{"formula": "Mn7O12", "sg": "Im-3, No. 204", "xc": "r2SCAN+U", "density of states at the Fermi energy [per eV per atom]": 0.22}